Calculated properties

r2SCAN+rVV10 run on rhombohedral K2H(CN) [R3m] finished: density = 1.56 g/cm³, energy above competing phases = 100 meV/atom, cohesive energy = 3.68 eV/atom